DFT results

Compound, Symmetry, Method, V/N [Å^3/atom]
Zr3Si3N8, Pm, PET-MAD-S 1.6 (machine-learned potential), 13.6